a free-standing (111) film of 5 cation layers cut from polar orthorhombic (Pca21) ZrO2, polar axis c, with 3 H2O taken up on each face per 46 Å² cell
functional: r2SCAN on r2SCAN+rVV10 geometries
remark: not checked against measurements; sensitive to the arrangement of H
vacuum level difference between the polar faces (positive minus negative): -1.73 eV

freestanding (011)-oriented HfO2 thin film 8 cation layers thick, cut from the ferroelectric orthorhombic Pca2_1 phase, polar axis along c, 3 HCl adsorbed on each surface per 37 Å² cell
functional: PBEsol on r2SCAN+rVV10 geometries
remark: not checked against measurements; it may have no barrier to the lower form; sensitive to the arrangement of H; only metastable
vacuum level difference between the polar faces (positive minus negative): -0.48 eV

freestanding (011)-oriented Hf0.5Zr0.5O2 thin film 8 cation layers thick, cut from the ferroelectric orthorhombic Pca2_1 phase, [001] polar axis, Hf and Zr on alternating atomic planes, adsorption of 2 H2O per face plus transfer of 1 H⁺ from the positive to the negative face in each 37 Å² cell
functional: r2SCAN on r2SCAN+rVV10 geometries
remark: not checked against measurements; sensitive to the arrangement of H
vacuum level difference between the polar faces (positive minus negative): 1.37 eV